Computed values

rev-vdW-DF2 predicts that Al(CH3CH(CH2)CH3)3 adsorbed on Al-terminated RuAl(100) precovered with 14.9 Al per nm² (1.61 nm² cell) (remark: this method missed its lab check on clean surfaces; an adsorbed state may be short-lived; the layer is metastable) has an adsorption energy ΔE_ads (exothermic negative) of -1.20 eV.

r2SCAN with semicore states gives an O atom (bonded to 2 In and 1 Zn at 1.88 to 2.19 Å) in amorphous multicomponent oxide with In, Ga and Zn cations in a mole ratio of 2:1:1 (defect-free, quenched sample 4) (remark: such values missed their lab check; a learned potential made the glass) a ¹⁷O C_Q of 4.81 MHz.

optB88-vdW//rev-vdW-DF2 gives the H-transfer step from adsorbed CH2NH to the Mo(111) surface, CH2NH* → CH2N* + H* (remark: not checked against measurements) a ΔEr (each adsorbed species calculated separately) of -0.32 eV.

HSE06 on r2SCAN geometries predicts that an O atom (bonded to 2 In and 1 Ga at 1.91 to 2.12 Å) in amorphous multicomponent oxide with In, Ga and Zn cations in a mole ratio of 4:1:1 (defect-free, quenched sample 4) (remark: such values missed their lab check; a learned potential made the glass) has a ¹⁷O C_Q of 3.45 MHz.

LAK on r2SCAN+rVV10 geometries gives 2H-MoSe2:Nb (P63/mmc, 12.5% Mo-site substitution, [Nb] = 2.0×10²¹ cm⁻³) (bulk layered crystal, periodic array of neutral dopants, at the undoped r2SCAN+rVV10 lattice, no spin-orbit coupling) (remark: the same calculation in HSE06 missed its lab check; the sampled k-points may miss some valleys) a m*h,opt of the undoped host at matched carrier density with jellium compensation of 1.07 m_e and an unscreened plasma energy of the undoped host at the same hole concentration with a jellium background of 1.61 eV.

HSE06 on r2SCAN geometries gives an O atom (bonded to 1 In and 3 Zn at 2.02 to 2.04 Å) in amorphous In-Ga-Zn oxide (In:Ga:Zn = 1:3:2) (defect-free, quenched sample 7) (remark: such values missed their lab check; a learned potential made the glass) a ¹⁷O C_Q of -2.54 MHz.

r2SCAN+rVV10 gives the reaction Mo(CO)6 → Mo(CO)5* + CO at a full inhibitor layer of butyl(dimethylamino)dimethylsilane (bound by SiMe2(nBu)(NMe2) + H* → SiC6H15* + C2H7N; 2.1 per nm²), less one molecule per cell, on amorphous SiO2 surface with an OH density of 4.1 nm⁻² (1.45 nm² cell) (remark: not checked against measurements; one patch of a glass that a learned potential made; the slab has a lower form) a saddle-point energy relative to the isolated reactants of 0.77 eV, an activation barrier relative to the adsorbed state of 1.36 eV, a ΔETS = ETS(with inhibitor) − ETS(without inhibitor), best site on each surface of 0.40 eV, an E(adsorbed products) − E(separated reactants) of 0.39 eV and an overall reaction energy, separated reactants to separated products of 0.60 eV.

LAK on r2SCAN geometries predicts that an O atom (bonded to 1 In, 1 Ga and 1 Zn; 3.12 Å from the defect) at an O vacancy holding one H (charge -1; as H on metal; the missing O was bonded to 1 In and 3 Zn; nearest metals Zn at 1.7 Å, In at 2.0 Å, Zn at 2.3 Å, Zn at 3.1 Å and Zn at 3.2 Å) in reduced-density amorphous InGaZnO4 (ρ = 4.75 g cm⁻³) (remark: such values missed their lab check; a learned potential made the glass; it may ionize in a larger cell; metals trap two of the electrons, and in HSE06 such forms are almost never as stable as charge +1) has a ¹⁷O C_Q of 4.30 MHz.

RPBE gives an ordered alloy formed by replacing 1 out of every 2 Ga atoms with Sc in gallium nitride GaN (P6_3mc, No. 186) (wurtzite structure, neutral GaScN2 cell of symmetry P3m1, Sc fills whole (0001) planes, in tension along [0001], other stresses relaxed) a true stress at 1% tensile strain of 1.41 GPa, a true stress at 2.5% tensile strain of 3.74 GPa, a true stress at 5% tensile strain of 7.88 GPa, a true stress at 7.5% tensile strain of 12.2 GPa, a true stress at 10% tensile strain of 16.1 GPa and a true stress at 12.5% tensile strain of 19.3 GPa.

LAK on r2SCAN geometries gives Sn-doped GaAs (F-43m, 3.4×10²⁰ cm⁻³, 1.56% of Ga sites substituted) (periodic array of neutral dopants, at the undoped r2SCAN lattice, no spin-orbit coupling) (remark: not checked against measurements) a valence-band shift ΔEv relative to the undoped crystal, aligned at the host cores of -0.022 eV, a VBM spectral weight of 100 %, a tin character of the valence band edge of 0.4 %, a change in CBM energy due to doping, with the host atom cores as reference of -0.057 eV, an unfolded weight at the conduction band edge Ec of 91 % and a CBM weight on Sn of 3.7 %.

r2SCAN on HSE06 geometries gives a pair made of hafnium-site magnesium and oxygen-site nitrogen in m-HfO2 (charge +2, spin 1/2, on the O site with 3 Hf at a mean 2.08 Å, about C1 symmetry, nucleus: O with 1 N at 1.31 Å and 2 Hf at 2.15 to 2.44 Å, 1.31 Å from the atom with the most spin) a ¹⁷O nuclear quadrupole coupling e²Qq/h of -11.5 MHz and a spin density integrated over the atom's Voronoi cell of 0.204 electrons.

rev-vdW-DF2//r2SCAN+rVV10 gives Mo(CO)6 adsorbed on a full inhibitor layer of aniline (bound by aniline → C6H6N* + ½ H2; 2.0 per nm²), less one molecule per cell, on bare tungsten(110) (1.48 nm² cell) (remark: not checked against measurements; the adsorbed molecule has taken so much charge that it has all but reacted) an energy of molecular adsorption, with negative values meaning bound of -4.87 eV.

ωB97M-V//r2SCAN+rVV10 gives adsorbed SiHCl3 on the Si0.5Ge0.5(100)-2×1 surface with singly H-terminated dimers (one H per dimer atom) (coverage 0.82 per nm², intact) (remark: not checked against measurements; one random arrangement of the alloy) an adsorbate binding energy Eb (more negative = stronger binding) of -0.40 eV.

rev-vdW-DF2//r2SCAN+rVV10 predicts that the reaction Y* + 3 F* + 2 CH4(g) → Y vacancy + YF(CH3)2(g) + 2 HF(g) at a top Y atom (originally bonded to 8 F) on YF3(010) (1.66 nm² cell) (remark: r2SCAN+rVV10 missed its lab check on which materials etch) has a ΔE_overall per atom removed of 10.97 eV.

r2SCAN+rVV10//rev-vdW-DF2 predicts that the reaction IrO(Cp)* → IrO* + (Cp)* on Ir(211) (remark: this method puts whole depositions too far uphill) has a ΔEr (each adsorbed species calculated separately) of -1.02 eV.

transition-state theory with Eckart tunneling on ωB97M-V//ωB97X-D3(BJ) predicts that the exchange reaction SiH2I2(g) + AlH3(g) → SiH3I(g) + AlH2I(g) (remark: not checked against measurements; overstated, as the saddle lies below the reactants) has a log10 of the high-pressure-limit rate constant (cm³ molecule⁻¹ s⁻¹) at 100 °C of -14.6, a log10 of the high-pressure-limit rate constant (cm³ molecule⁻¹ s⁻¹) at 200 °C of -14.3, a log10 of the high-pressure-limit rate constant (cm³ molecule⁻¹ s⁻¹) at 300 °C of -14.1 and a log10 of the high-pressure-limit rate constant (cm³ molecule⁻¹ s⁻¹) at 400 °C of -14.0.

r2SCAN meta-GGA predicts that a pair made of a substitutional antimony dopant and nitrogen at an interstitial site in diamond cubic Si (Fd-3m, No. 227) (charge +2, Cs symmetry) has a mean N–Si distance over 2 neighbors of the defect N atom in a 64-site cell with one k-point of 1.721 Å and a total spin moment m_spin of 0 μB.

HSE06-D3(BJ)//r2SCAN+rVV10 with a ωB97M-V cluster correction predicts that the reaction NH2* + aniline → NHPh* + NH3 (surface group's replacement) on β-Si3N4(10-10) terminated with 4.5 NH2 and 4.5 NH groups per nm² (1.32 nm² cell) (remark: not checked against measurements) has an activation energy Ea measured from the adsorbed state of 1.78 eV, a ΔETS (vs. separated reactants) of 0.85 eV, a reverse barrier height measured from the adsorbed product state of 1.34 eV and an overall barrier for reaction and desorption, taken as the largest uphill energy difference from any earlier to any later state of 1.78 eV.

HSE06 on r2SCAN geometries predicts that an O atom (bonded to 2 In and 1 Ga; 2.90 Å from the defect) at interstitial H (charge -1; as H on metal; nearest metals In at 1.7 Å, Ga at 2.5 Å, Ga at 2.6 Å, Ga at 3.3 Å and Ga at 3.3 Å) in amorphous multicomponent oxide with In, Ga and Zn cations in a mole ratio of 2:2:1 (remark: such values missed their lab check; a learned potential made the glass; the structure isn't a minimum in HSE06; usually not the lowest form at this charge) has a ¹⁷O C_Q of 5.51 MHz.

r2SCAN+rVV10 gives a neutral In atom on Si's site in clean Si(001)-2×1 with its top two layers of Ge (2.36 nm² cell) a mean length of the In atom's bonds to the host (in the third atomic layer (between the dimer rows)) of 2.56 Å, a mean length of the In atom's bonds to the host (in the fourth atomic layer (between the dimer rows)) of 2.55 Å, an average In–host bond length for In in the sixth atomic layer of 2.53 Å and a mean length of the In atom's bonds to the host (in the ninth atomic layer) of 2.53 Å.

r2SCAN meta-GGA gives silver at the Σ17 (410)[001] symmetric tilt boundary in face-centered cubic copper (substituting for Cu 2.2 Å from the boundary plane, one solute atom per 0.79 nm²) (remark: this method missed its lab check) a segregation energy ΔE_seg from a bulk Cu substitutional site (negative if bound) of -0.19 eV.

PBEsol ΔSCF on r2SCAN+rVV10 geometries gives an O atom (bonded to C, and to Ru of the surface) of intact adsorbed CF3COOH on clean (0001) surface of ruthenium (coverage 0.99 per nm²) (remark: its lab check passed, but had no case like this) an O 1s core-level binding energy (CLBE, Fermi-level reference, aligned to one measured peak) of 530.45 eV.

r2SCAN meta-GGA gives Cu on Ti's site at the top of the slip by 1/2[1-10] on (110) in TiN (Fm-3m) (remark: not checked against measurements) a segregation energy at the site closest to the fault plane (negative = bound) of -0.806 eV.

HSE06 hybrid DFT predicts that dysprosium-site germanium in cubic dysprosium oxide Dy2O3 (Ia-3, No. 206) (on the 8a site with 6 O neighbours at a mean 2.28 Å) (remark: the host's gap may be too narrow; this method missed its lab check; 4f levels left out) has a (+1/-1) CTL above the VBM of 3.78 eV and a (+1/-1) CTL below the CBM of 1.69 eV.